Crystal, Symmetry, Method, Energy difference between the n-type and p-type doping limits [eV]
ScInTe3, R3m, "derived from HSE06, and from the study of doping limits (r²SCAN+rVV10, against HSE06's band edges)", 1.24
K2Zn2O3, "P2_1/c, No. 14", "derived from HSE06, and from the study of doping limits (r²SCAN, against HSE06's band edges)", 3.21
Sc2Te3, "Fddd, No. 70", "derived from HSE06, and from the study of doping limits (r²SCAN+rVV10, against HSE06's band edges)", 1.56
Li2SnS3, "C2/c, No. 15", "derived from HSE06, and from the study of doping limits (r²SCAN+rVV10, against HSE06's band edges)", 1.52
Sr3AlSb3, "Cmce, No. 64", "derived from HSE06, and from the study of doping limits (r²SCAN, against HSE06's band edges)", 1.20
Cu2GaAlS4, "I-4, No. 82", "derived from HSE06, and from the study of doping limits (r²SCAN+rVV10, against HSE06's band edges)", 1.84
MgIn2N2, "R-3m, No. 166", "derived from HSE06, and from the study of doping limits (r²SCAN, against HSE06's band edges)", 1.28
CaV2O6, "C2/m, No. 12", "derived from HSE06, and from the study of doping limits (r²SCAN, against HSE06's band edges)", 1.44
Ba2InTaO6, "Fm-3m, No. 225", "derived from HSE06, and from the study of doping limits (r²SCAN, against HSE06's band edges)", 2.96
CdBe4Te5, I-4, "derived from HSE06, and from the study of doping limits (r²SCAN+rVV10, against HSE06's band edges)", 2.67
MgHg2Se2S, "Cmc2_1, No. 36", "derived from HSE06, and from the study of doping limits (r²SCAN+rVV10, against HSE06's band edges)", 1.52